r2SCAN+rVV10 predicts that triclinic C₁₇H₈AgF₃N₂O₃S (space group P1̄) has an electrons per atom (filled shells, F 2p) of 5.1 and a band centre from the valence band top (filled shells, F 2p) of -6.52 eV.